Computed values

## HF-promoted aqueous-phase hydrolysis of the Si-O linkage in the Si(OH)2F-OSi(OH)3 cluster representing SiO2, 3 further explicit waters, etchant at 1 mol/L, associative path
ωB97M-V/SMD//B3LYP-D4 results
remark: this method missed its lab check
Gibbs energy barrier at 25 °C (largest rise from the reactants or any minimum reached first): 60.1 kJ/mol
log10 of the Eyring rate per bond in s⁻¹ (25 °C, 1 mol/L of etchant): 2.3
log10 of the second-order Eyring rate constant per bond in L mol⁻¹ s⁻¹ (25 °C, dilute limit): 2.3